Computed values

ferroelectric orthorhombic HfO2, Ta-for-Hf substitution (Ta_Hf), -2 charge state, S = 1/2, symmetry close to C1; PBEsol on HSE06 geometries (remark: this charge is never the stable one; the electron may be partly the host's own); spin population summed over all Hf atoms: 0.18 electrons; spin population summed over all O atoms: 0.28 electrons; spin population summed over all Ta atoms: 0.53 electrons